Relaxed structures from a DFT study of these cases:
- a layer of atomic H on the Si/Ti-terminated Ti5Si3(0001) surface; 10.4 H atoms/nm²
- subsurface interstitial H under the Si/Ti-terminated Ti5Si3(0001) surface
- inward diffusion of H at the Si/Ti-terminated Ti5Si3(0001) surface
- outward diffusion of H at the Si/Ti-terminated Ti5Si3(0001) surface
- the transition state for diffusion of H into the Si/Ti-terminated Ti5Si3(0001) surface

They can include metastable forms, forms that only their symmetry keeps from distorting, and reference structures, such as a clean host or a free molecule. Many lattices were held, and may come from another functional. Learned potentials proposed many of the starting structures, and made any amorphous part.

A slab (5 H, 18 Si and 28 Ti atoms), relaxed in rev-vdW-DF2 with the first 16 atoms held:
51
Lattice="7.4436 0 0 -3.7218 6.4463 0 0 0 26.3" pbc="T T F"
Si 2.915 0 5.5
Ti 5.585 0 5.5
Ti 0.929 1.609 5.5
Si -1.458 2.524 5.5
Si 2.264 3.922 5.5
Ti -2.793 4.837 5.5
Ti 3.722 2.149 6.776
Ti 0 4.298 6.776
Ti 1.858 0 8.052
Si 4.529 0 8.052
Ti -0.929 1.609 8.052
Si 1.458 2.524 8.052
Si -2.264 3.922 8.052
Ti 2.793 4.837 8.052
Ti 3.722 2.149 9.328
Ti 0 4.298 9.328
Si 2.921 0.001 10.599
Ti 5.598 0.001 10.605
Ti 0.922 1.598 10.595
Si -1.462 2.533 10.611
Si 2.259 3.915 10.605
Ti 4.643 4.849 10.597
Ti 3.719 2.144 11.874
Ti 0.001 4.304 11.876
Ti 1.844 0 13.149
Si 1.459 2.531 13.144
Si 5.182 3.916 13.138
Si 4.518 0.001 13.163
Ti 6.516 1.604 13.172
Ti 2.796 4.844 13.161
Ti 3.728 2.161 14.435
Ti -0.011 4.29 14.434
Si 2.94 0.007 15.678
Ti 0.926 1.58 15.656
Si -1.462 2.534 15.749
Si 2.246 3.895 15.717
Ti -2.799 4.852 15.694
Ti 1.888 6.438 15.68
Ti 3.714 2.141 17.101
Ti -0.016 4.397 17.094
Ti -2.023 6.425 18.038
Si 1.408 2.61 18.053
Ti 2.849 4.881 18.076
Ti -0.921 1.609 18.189
Si 4.554 0.043 18.257
Si 5.188 3.858 18.358
H 2.979 3.031 18.689
H -0.992 4.982 18.706
H 3.652 6.415 18.785
H 0.904 1.609 19.263
H -1.554 2.861 19.491

A slab (5 H, 18 Si and 28 Ti atoms), relaxed in rev-vdW-DF2 with the first 16 atoms held:
51
Lattice="7.4436 0 0 -3.7218 6.4463 0 0 0 26.3" pbc="T T F"
Si 2.915 0 5.5
Ti 5.585 0 5.5
Ti 0.929 1.609 5.5
Si -1.458 2.524 5.5
Si 2.264 3.922 5.5
Ti -2.793 4.837 5.5
Ti 3.722 2.149 6.776
Ti 0 4.298 6.776
Ti 1.858 0 8.052
Si 4.529 0 8.052
Ti -0.929 1.609 8.052
Si 1.458 2.524 8.052
Si -2.264 3.922 8.052
Ti 2.793 4.837 8.052
Ti 3.722 2.149 9.328
Ti 0 4.298 9.328
Si 2.923 0.001 10.605
Ti 5.599 -0.001 10.6
Ti 0.923 1.598 10.597
Si -1.461 2.531 10.606
Si 2.261 3.915 10.603
Ti -2.798 4.849 10.602
Ti 3.722 2.149 11.876
Ti 0.002 4.298 11.873
Si 1.46 2.53 13.148
Si -2.258 3.916 13.15
Si 0.802 6.445 13.148
Ti -0.922 1.603 13.162
Ti 2.798 4.841 13.16
Ti -1.869 6.445 13.167
Ti 3.726 2.148 14.432
Ti -0.001 4.302 14.44
Ti 0.928 1.585 15.659
Si -1.451 2.539 15.712
Si 2.248 3.895 15.715
Ti -2.798 4.858 15.703
Si -0.774 6.442 15.725
Ti 1.891 6.44 15.655
Ti 3.763 2.178 17.084
Ti -0.016 4.336 17.13
Si 1.528 2.525 18.063
Ti 2.85 4.892 18.069
Ti -1.993 6.389 18.08
Si 4.544 0.065 18.172
Ti -0.89 1.568 18.151
Si 5.151 3.788 18.472
H 1.152 4.095 18.651
H -1.025 4.897 18.726
H 3.678 6.392 18.804
H 0.86 1.639 19.274
H -1.442 2.79 19.525

A slab (5 H, 18 Si and 28 Ti atoms), relaxed in rev-vdW-DF2 with the first 16 atoms held:
51
Lattice="7.4436 0 0 -3.7218 6.4463 0 0 0 26.3" pbc="T T F"
Si 2.915 0 5.5
Ti 5.585 0 5.5
Ti 0.929 1.609 5.5
Si -1.458 2.524 5.5
Si 2.264 3.922 5.5
Ti -2.793 4.837 5.5
Ti 3.722 2.149 6.776
Ti 0 4.298 6.776
Ti 1.858 0 8.052
Si 4.529 0 8.052
Ti -0.929 1.609 8.052
Si 1.458 2.524 8.052
Si -2.264 3.922 8.052
Ti 2.793 4.837 8.052
Ti 3.722 2.149 9.328
Ti 0 4.298 9.328
Si 2.923 0 10.604
Ti 5.599 0.001 10.599
Ti 0.923 1.598 10.601
Si -1.461 2.532 10.603
Si 2.26 3.915 10.607
Ti -2.799 4.848 10.597
Ti 3.724 2.148 11.873
Ti 0 4.298 11.876
Si 4.524 0.002 13.148
Si 1.464 2.531 13.148
Ti 1.853 0.002 13.166
Ti -0.924 1.606 13.159
Si -2.262 3.917 13.15
Ti 2.8 4.845 13.162
Ti 3.719 2.145 14.439
Ti 0.006 4.299 14.43
Si 2.948 0.004 15.721
Ti 5.611 0.007 15.653
Ti 0.925 1.588 15.702
Si -1.473 2.552 15.713
Si 2.269 3.907 15.714
Ti -2.795 4.862 15.665
Ti 3.706 2.111 17.126
Ti 0.032 4.275 17.085
Ti 1.732 0.063 18.075
Ti -0.872 1.558 18.069
Si -2.198 3.923 18.075
Ti 2.833 4.881 18.151
Si 0.823 6.385 18.172
Si 1.43 2.665 18.459
H 2.695 1.556 18.72
H 4.878 2.348 18.651
H 7.402 0.055 18.805
H 4.559 4.772 19.292
H 2.276 3.657 19.52

A slab (5 H, 18 Si and 28 Ti atoms), relaxed in rev-vdW-DF2 with the first 16 atoms held:
51
Lattice="7.4436 0 0 -3.7218 6.4463 0 0 0 26.3" pbc="T T F"
Si 2.915 0 5.5
Ti 5.585 0 5.5
Ti 0.929 1.609 5.5
Si -1.458 2.524 5.5
Si 2.264 3.922 5.5
Ti -2.793 4.837 5.5
Ti 3.722 2.149 6.776
Ti 0 4.298 6.776
Ti 1.858 0 8.052
Si 4.529 0 8.052
Ti -0.929 1.609 8.052
Si 1.458 2.524 8.052
Si -2.264 3.922 8.052
Ti 2.793 4.837 8.052
Ti 3.722 2.149 9.328
Ti 0 4.298 9.328
Si 2.921 0.001 10.594
Ti 5.597 0.001 10.612
Ti 0.92 1.599 10.597
Si -1.463 2.535 10.612
Si 2.259 3.915 10.605
Ti 4.642 4.85 10.591
Ti 3.716 2.143 11.878
Ti 0.003 4.308 11.878
Ti 1.839 0.004 13.129
Si 1.453 2.53 13.148
Si -2.266 3.924 13.131
Si 4.516 0.002 13.179
Ti 6.51 1.609 13.176
Ti 2.791 4.848 13.158
Ti 3.724 2.168 14.433
Ti -0.011 4.29 14.444
Ti 4.637 4.833 15.644
Si 2.923 0.01 15.652
Ti 5.566 0.011 15.716
Ti 0.91 1.624 15.677
Si 2.232 3.892 15.737
Si -1.478 2.572 15.768
H 7.416 0.02 16.878
Ti 3.719 2.093 17.11
Ti -0.007 4.391 17.176
Ti 1.626 0.017 17.985
Ti -0.855 1.61 18.144
Si 1.514 2.632 18.148
Si 5.205 3.841 18.061
Ti 2.922 4.924 18.056
Si 0.983 6.411 18.245
H -0.456 5.529 18.701
H 4.629 1.518 18.793
H 0.742 1.255 19.147
H -2.953 5.173 19.125

A slab (5 H, 18 Si and 28 Ti atoms), relaxed in rev-vdW-DF2 with the first 16 atoms held:
51
Lattice="7.4436 0 0 -3.7218 6.4463 0 0 0 26.3" pbc="T T F"
Si 2.915 0 5.5
Ti 5.585 0 5.5
Ti 0.929 1.609 5.5
Si -1.458 2.524 5.5
Si 2.264 3.922 5.5
Ti -2.793 4.837 5.5
Ti 3.722 2.149 6.776
Ti 0 4.298 6.776
Ti 1.858 0 8.052
Si 4.529 0 8.052
Ti -0.929 1.609 8.052
Si 1.458 2.524 8.052
Si -2.264 3.922 8.052
Ti 2.793 4.837 8.052
Ti 3.722 2.149 9.328
Ti 0 4.298 9.328
Si 2.922 0.001 10.603
Ti 5.598 0.001 10.598
Ti 0.922 1.599 10.6
Si -1.462 2.532 10.609
Si 2.26 3.917 10.601
Ti -2.799 4.848 10.601
Ti 3.717 2.15 11.876
Ti 0.002 4.301 11.874
Si 4.523 0.002 13.146
Si -2.261 3.919 13.14
Ti 1.855 0.002 13.161
Ti -0.928 1.608 13.169
Si 1.458 2.532 13.153
Ti 2.794 4.842 13.157
Ti 3.729 2.158 14.431
Ti -0.012 4.301 14.435
Ti 1.888 6.441 15.645
Si 2.94 0.005 15.709
Ti 0.924 1.579 15.66
Si -1.454 2.533 15.722
Si 2.243 3.906 15.702
Ti -2.799 4.855 15.69
Ti 3.715 2.2 17.084
Ti -0.053 4.325 17.109
Ti 2.852 4.954 18.041
Si 4.472 0.058 18.096
Si 1.485 2.618 18.146
Ti -1.96 6.43 18.062
Ti -0.902 1.594 18.18
Si 5.119 3.822 18.468
H -3.697 6.429 18.649
H -1.031 4.903 18.728
H 5.663 0.031 19.243
H 0.875 1.555 19.259
H -1.518 2.791 19.537

A slab (5 H, 18 Si and 28 Ti atoms), relaxed in rev-vdW-DF2 with the first 16 atoms held:
51
Lattice="7.4436 0 0 -3.7218 6.4463 0 0 0 26.3" pbc="T T F"
Si 2.915 0 5.5
Ti 5.585 0 5.5
Ti 0.929 1.609 5.5
Si -1.458 2.524 5.5
Si 2.264 3.922 5.5
Ti -2.793 4.837 5.5
Ti 3.722 2.149 6.776
Ti 0 4.298 6.776
Ti 1.858 0 8.052
Si 4.529 0 8.052
Ti -0.929 1.609 8.052
Si 1.458 2.524 8.052
Si -2.264 3.922 8.052
Ti 2.793 4.837 8.052
Ti 3.722 2.149 9.328
Ti 0 4.298 9.328
Si 2.922 0.002 10.6
Ti 5.596 0.001 10.607
Ti 0.921 1.599 10.598
Si -1.462 2.534 10.612
Si 2.261 3.916 10.602
Ti -2.8 4.85 10.595
Ti 3.719 2.148 11.877
Ti 0.005 4.305 11.875
Si 1.458 2.532 13.148
Si -2.262 3.922 13.131
Ti 1.849 0.003 13.152
Si 4.519 0.002 13.163
Ti -0.928 1.608 13.177
Ti 2.795 4.846 13.157
Ti 3.736 2.165 14.433
Ti -0.014 4.295 14.437
Si 2.927 0.007 15.672
Ti 5.586 0.003 15.687
Ti 0.913 1.583 15.657
Si 2.245 3.9 15.706
Ti -2.806 4.864 15.675
Si -1.456 2.546 15.756
Ti 3.709 2.1 17.079
Ti 0.019 4.395 17.117
Ti 2.905 4.949 18.03
Ti 1.727 0.007 18.06
Si 1.521 2.64 18.138
Ti -0.876 1.675 18.188
Si 5.211 3.791 18.196
Si 4.616 0.069 18.292
H 7.381 0.064 18.59
H -0.483 5.408 18.664
H 4.578 4.904 19.25
H 0.908 1.561 19.252
H -1.556 2.894 19.456

A slab (5 H, 18 Si and 28 Ti atoms), relaxed in rev-vdW-DF2 with the first 16 atoms held:
51
Lattice="7.4436 0 0 -3.7218 6.4463 0 0 0 26.3" pbc="T T F"
Si 2.915 0 5.5
Ti 5.585 0 5.5
Ti 0.929 1.609 5.5
Si -1.458 2.524 5.5
Si 2.264 3.922 5.5
Ti -2.793 4.837 5.5
Ti 3.722 2.149 6.776
Ti 0 4.298 6.776
Ti 1.858 0 8.052
Si 4.529 0 8.052
Ti -0.929 1.609 8.052
Si 1.458 2.524 8.052
Si -2.264 3.922 8.052
Ti 2.793 4.837 8.052
Ti 3.722 2.149 9.328
Ti 0 4.298 9.328
Si 2.92 0.001 10.607
Ti 5.595 0.006 10.603
Ti 0.919 1.601 10.604
Si -1.466 2.54 10.627
Si 2.261 3.916 10.589
Ti 4.64 4.852 10.592
Ti 3.704 2.146 11.882
Ti 0.027 4.307 11.873
Si -2.223 3.907 13.074
Ti 2.78 4.854 13.127
Ti 1.847 0.001 13.176
Si 4.512 0.001 13.155
Ti 6.509 1.604 13.189
Si 1.449 2.529 13.167
Ti 3.719 2.137 14.45
H 3.646 3.968 14.492
Ti -0.023 4.304 14.453
Si 2.932 0.009 15.744
Ti 0.911 1.571 15.666
Si 5.977 2.533 15.743
Ti -2.791 4.871 15.745
Ti 1.86 6.443 15.67
Si 2.174 3.889 15.799
Ti 3.728 2.164 17.125
Ti -0.081 4.358 17.145
Ti 1.713 0.002 18.113
Si 1.48 2.638 18.137
Ti 2.856 4.942 18.063
Si 4.542 0.044 18.232
Ti -0.911 1.623 18.203
Si 5.117 3.832 18.501
H -1.044 4.944 18.762
H 3.654 6.433 18.828
H 0.855 1.577 19.254
H -1.504 2.834 19.567

A slab (5 H, 18 Si and 28 Ti atoms), relaxed in rev-vdW-DF2 with the first 16 atoms held:
51
Lattice="7.4436 0 0 -3.7218 6.4463 0 0 0 26.3" pbc="T T F"
Si 2.915 0 5.5
Ti 5.585 0 5.5
Ti 0.929 1.609 5.5
Si -1.458 2.524 5.5
Si 2.264 3.922 5.5
Ti -2.793 4.837 5.5
Ti 3.722 2.149 6.776
Ti 0 4.298 6.776
Ti 1.858 0 8.052
Si 4.529 0 8.052
Ti -0.929 1.609 8.052
Si 1.458 2.524 8.052
Si -2.264 3.922 8.052
Ti 2.793 4.837 8.052
Ti 3.722 2.149 9.328
Ti 0 4.298 9.328
Si 2.922 0.001 10.602
Ti 5.596 0.002 10.607
Ti 0.922 1.6 10.603
Si -1.462 2.534 10.614
Si 2.261 3.917 10.601
Ti -2.8 4.85 10.597
Ti 3.715 2.146 11.877
Ti 0.006 4.305 11.877
Si -2.261 3.917 13.119
Ti 1.854 0.005 13.169
Si 4.521 0.005 13.155
Ti -0.926 1.608 13.176
Si 1.457 2.534 13.152
Ti 2.79 4.842 13.165
Ti 3.726 2.16 14.448
Ti -0.015 4.309 14.45
Ti -2.821 4.893 15.578
Ti 5.584 0.003 15.659
Ti 0.934 1.608 15.651
Si -1.452 2.539 15.73
Si 2.248 3.91 15.747
Si 2.938 0.013 15.756
Ti 3.794 2.181 17.126
Ti -0.064 4.311 17.14
H -2.911 5.11 17.381
Ti 1.739 0.024 18.121
Si 1.523 2.63 18.112
Ti 2.876 4.9 18.101
Si 4.558 0.017 18.205
Ti -0.852 1.561 18.187
H -1.109 4.82 18.709
Si 5.151 3.66 18.767
H 3.688 6.399 18.868
H 0.921 1.551 19.234
H -1.444 2.712 19.763

A slab (5 H, 18 Si and 28 Ti atoms), relaxed in rev-vdW-DF2 with the first 16 atoms held:
51
Lattice="7.4436 0 0 -3.7218 6.4463 0 0 0 26.3" pbc="T T F"
Si 2.915 0 5.5
Ti 5.585 0 5.5
Ti 0.929 1.609 5.5
Si -1.458 2.524 5.5
Si 2.264 3.922 5.5
Ti -2.793 4.837 5.5
Ti 3.722 2.149 6.776
Ti 0 4.298 6.776
Ti 1.858 0 8.052
Si 4.529 0 8.052
Ti -0.929 1.609 8.052
Si 1.458 2.524 8.052
Si -2.264 3.922 8.052
Ti 2.793 4.837 8.052
Ti 3.722 2.149 9.328
Ti 0 4.298 9.328
Si 2.921 0.001 10.6
Ti 5.596 0.001 10.606
Ti 0.921 1.599 10.597
Si -1.463 2.533 10.61
Si 2.26 3.916 10.603
Ti -2.8 4.849 10.595
Ti 3.72 2.147 11.877
Ti 0.003 4.304 11.874
Si 1.458 2.531 13.146
Si -2.263 3.92 13.135
Ti 1.847 0.001 13.152
Si 4.518 0.001 13.161
Ti -0.928 1.608 13.172
Ti 2.795 4.844 13.158
Ti 3.732 2.163 14.434
Ti -0.012 4.293 14.435
Si 2.925 0 15.67
Ti 5.598 0.004 15.679
Ti 0.916 1.578 15.653
Si 2.242 3.899 15.712
Ti 4.636 4.859 15.683
Si -1.456 2.547 15.751
Ti 3.705 2.079 17.077
Ti 0.003 4.4 17.117
Ti 2.889 4.935 18.05
Ti 1.73 0.005 18.061
Si 1.511 2.64 18.131
Ti -0.882 1.646 18.173
Si 5.192 3.774 18.223
Si 4.613 0.051 18.29
H 7.374 0.044 18.63
H -0.862 5.064 18.652
H 0.893 1.566 19.241
H 4.476 4.816 19.281
H -1.543 2.875 19.455

A slab (5 H, 18 Si and 28 Ti atoms), relaxed in rev-vdW-DF2 with the first 16 atoms held:
51
Lattice="7.4436 0 0 -3.7218 6.4463 0 0 0 26.3" pbc="T T F"
Si 2.915 0 5.5
Ti 5.585 0 5.5
Ti 0.929 1.609 5.5
Si -1.458 2.524 5.5
Si 2.264 3.922 5.5
Ti -2.793 4.837 5.5
Ti 3.722 2.149 6.776
Ti 0 4.298 6.776
Ti 1.858 0 8.052
Si 4.529 0 8.052
Ti -0.929 1.609 8.052
Si 1.458 2.524 8.052
Si -2.264 3.922 8.052
Ti 2.793 4.837 8.052
Ti 3.722 2.149 9.328
Ti 0 4.298 9.328
Si 2.923 0.001 10.606
Ti 5.598 0.001 10.597
Ti 0.923 1.599 10.605
Si -1.462 2.532 10.606
Si 2.261 3.917 10.599
Ti -2.799 4.85 10.6
Ti 3.718 2.152 11.879
Ti 0.004 4.297 11.876
Si 4.523 0.001 13.139
Si -2.26 3.92 13.145
Ti 2.799 4.846 13.147
Ti 1.854 0.002 13.169
Ti -0.925 1.608 13.162
Si 1.459 2.533 13.163
Ti 3.732 2.153 14.435
Ti -0.008 4.307 14.441
Ti 5.605 0.003 15.632
Ti 0.921 1.572 15.674
Si -1.457 2.547 15.729
Si 2.246 3.901 15.694
Ti -2.804 4.87 15.686
Si -0.776 6.445 15.722
Ti 3.68 2.154 17.08
Ti 0.002 4.327 17.123
Ti 2.903 4.966 18.039
Si 4.52 0.05 18.11
Ti -1.943 6.408 18.105
Ti -0.885 1.6 18.158
Si 1.501 2.6 18.191
Si 5.196 3.756 18.272
H -0.933 4.909 18.68
H 5.973 0.014 19.117
H 0.788 1.332 19.157
H 4.461 5.088 19.193
H -1.576 2.815 19.504

A slab (5 H, 18 Si and 28 Ti atoms), relaxed in rev-vdW-DF2 with the first 16 atoms held:
51
Lattice="7.4436 0 0 -3.7218 6.4463 0 0 0 26.3" pbc="T T F"
Si 2.915 0 5.5
Ti 5.585 0 5.5
Ti 0.929 1.609 5.5
Si -1.458 2.524 5.5
Si 2.264 3.922 5.5
Ti -2.793 4.837 5.5
Ti 3.722 2.149 6.776
Ti 0 4.298 6.776
Ti 1.858 0 8.052
Si 4.529 0 8.052
Ti -0.929 1.609 8.052
Si 1.458 2.524 8.052
Si -2.264 3.922 8.052
Ti 2.793 4.837 8.052
Ti 3.722 2.149 9.328
Ti 0 4.298 9.328
Si 2.921 0.001 10.599
Ti 5.596 0.001 10.607
Ti 0.921 1.599 10.598
Si -1.463 2.534 10.612
Si 2.26 3.916 10.601
Ti -2.8 4.85 10.594
Ti 3.718 2.147 11.877
Ti 0.005 4.305 11.875
Si 1.457 2.532 13.15
Si -2.263 3.921 13.131
Ti 1.849 0.003 13.152
Si 4.518 0.002 13.162
Ti -0.929 1.608 13.178
Ti 2.794 4.846 13.156
Ti 3.735 2.164 14.432
Ti -0.016 4.295 14.437
Si 2.926 0.007 15.674
Ti 5.584 0.002 15.686
Ti 0.911 1.582 15.659
Si 2.243 3.9 15.705
Ti -2.808 4.864 15.674
Si -1.457 2.546 15.757
Ti 3.706 2.102 17.078
Ti 0.018 4.393 17.117
Ti 2.906 4.953 18.029
Ti 1.726 0.004 18.063
Si 1.521 2.64 18.141
Ti -0.878 1.675 18.188
Si 5.21 3.789 18.196
Si 4.613 0.07 18.285
H 7.38 0.064 18.611
H -0.476 5.411 18.663
H 4.58 4.903 19.248
H 0.903 1.562 19.254
H -1.556 2.893 19.457

A slab (5 H, 18 Si and 28 Ti atoms), relaxed in rev-vdW-DF2 with the first 16 atoms held:
51
Lattice="7.4436 0 0 -3.7218 6.4463 0 0 0 26.3" pbc="T T F"
Si 2.915 0 5.5
Ti 5.585 0 5.5
Ti 0.929 1.609 5.5
Si -1.458 2.524 5.5
Si 2.264 3.922 5.5
Ti -2.793 4.837 5.5
Ti 3.722 2.149 6.776
Ti 0 4.298 6.776
Ti 1.858 0 8.052
Si 4.529 0 8.052
Ti -0.929 1.609 8.052
Si 1.458 2.524 8.052
Si -2.264 3.922 8.052
Ti 2.793 4.837 8.052
Ti 3.722 2.149 9.328
Ti 0 4.298 9.328
Si 2.923 0.001 10.603
Ti 5.598 0.001 10.598
Ti 0.922 1.6 10.605
Si -1.462 2.533 10.61
Si 2.261 3.917 10.597
Ti -2.799 4.85 10.597
Ti 3.716 2.152 11.878
Ti 0.007 4.3 11.876
Si 4.523 0.003 13.146
Si -2.26 3.922 13.136
Ti 2.798 4.849 13.144
Ti 1.853 0.003 13.159
Ti -0.927 1.611 13.169
Si 1.459 2.534 13.166
Ti 3.736 2.157 14.432
Ti -0.011 4.305 14.44
Ti 1.882 6.445 15.647
Si 2.949 0.004 15.71
Ti 0.916 1.566 15.682
Si -1.457 2.546 15.742
Si 2.246 3.9 15.69
Ti -2.798 4.866 15.676
Ti 3.672 2.168 17.078
Ti 0.013 4.329 17.121
Ti 2.933 5.009 18.017
Si 4.519 0.079 18.079
Ti -1.955 6.433 18.08
Ti -0.892 1.632 18.187
Si 1.502 2.613 18.203
Si 5.216 3.782 18.228
H -0.433 5.361 18.696
H 5.907 0.015 19.153
H 0.781 1.318 19.163
H -2.908 5.07 19.191
H -1.615 2.847 19.5

A slab (5 H, 18 Si and 28 Ti atoms), relaxed in rev-vdW-DF2 with the first 16 atoms held:
51
Lattice="7.4436 0 0 -3.7218 6.4463 0 0 0 26.3" pbc="T T F"
Si 2.915 0 5.5
Ti 5.585 0 5.5
Ti 0.929 1.609 5.5
Si -1.458 2.524 5.5
Si 2.264 3.922 5.5
Ti -2.793 4.837 5.5
Ti 3.722 2.149 6.776
Ti 0 4.298 6.776
Ti 1.858 0 8.052
Si 4.529 0 8.052
Ti -0.929 1.609 8.052
Si 1.458 2.524 8.052
Si -2.264 3.922 8.052
Ti 2.793 4.837 8.052
Ti 3.722 2.149 9.328
Ti 0 4.298 9.328
Si 2.922 0.001 10.606
Ti 5.599 0.001 10.596
Ti 0.922 1.597 10.595
Si -1.461 2.531 10.606
Si 2.261 3.917 10.601
Ti -2.799 4.849 10.597
Ti 3.72 2.151 11.875
Ti 0.002 4.3 11.875
Si 4.521 0.002 13.138
Si 1.46 2.534 13.145
Si -2.26 3.916 13.137
Ti 1.866 0.001 13.172
Ti -0.934 1.622 13.166
Ti 2.789 4.83 13.16
H 0.015 0 14.432
Ti 3.729 2.151 14.432
Ti -0.01 4.308 14.435
Ti 1.868 6.442 15.645
Si 2.946 0.011 15.726
Ti 0.931 1.586 15.651
Si -1.451 2.538 15.721
Si 2.249 3.901 15.706
Ti -2.788 4.851 15.682
Ti 3.751 2.177 17.096
Ti -0.033 4.352 17.105
Ti 2.881 4.942 18.03
Ti 1.739 0.001 18.087
Si 1.51 2.636 18.116
Si 4.562 0.048 18.199
Ti -0.883 1.624 18.178
Si 5.15 3.833 18.461
H -1.015 4.937 18.713
H 3.68 6.43 18.806
H 0.888 1.58 19.232
H -1.465 2.839 19.535

A slab (5 H, 18 Si and 28 Ti atoms), relaxed in rev-vdW-DF2 with the first 16 atoms held:
51
Lattice="7.4436 0 0 -3.7218 6.4463 0 0 0 26.3" pbc="T T F"
Si 2.915 0 5.5
Ti 5.585 0 5.5
Ti 0.929 1.609 5.5
Si -1.458 2.524 5.5
Si 2.264 3.922 5.5
Ti -2.793 4.837 5.5
Ti 3.722 2.149 6.776
Ti 0 4.298 6.776
Ti 1.858 0 8.052
Si 4.529 0 8.052
Ti -0.929 1.609 8.052
Si 1.458 2.524 8.052
Si -2.264 3.922 8.052
Ti 2.793 4.837 8.052
Ti 3.722 2.149 9.328
Ti 0 4.298 9.328
Si 2.922 0.002 10.605
Ti 5.597 0.001 10.604
Ti 0.922 1.599 10.602
Si -1.462 2.533 10.611
Si 2.261 3.917 10.599
Ti -2.799 4.849 10.602
Ti 3.719 2.151 11.877
Ti 0.003 4.301 11.876
Si 4.52 0.003 13.147
Si -2.261 3.919 13.14
Ti 2.796 4.846 13.15
Ti 1.851 0.004 13.161
Ti -0.925 1.606 13.166
Si 1.459 2.534 13.151
Ti 3.73 2.156 14.437
Ti -0.012 4.307 14.44
Si 2.948 0.013 15.717
Ti 0.928 1.591 15.654
Si -1.453 2.542 15.735
Si 2.243 3.897 15.707
Ti -2.796 4.857 15.686
Ti 1.874 6.446 15.655
H -3.683 6.386 16.745
Ti 3.739 2.167 17.104
Ti -0.032 4.365 17.118
Ti 2.879 4.949 18.036
Ti 1.718 0.002 18.08
Si 1.505 2.64 18.129
Si 4.569 0.05 18.216
Ti -0.885 1.623 18.196
Si 5.143 3.84 18.444
H -1.027 4.95 18.723
H 3.675 6.415 18.893
H 0.894 1.577 19.242
H -1.493 2.838 19.528
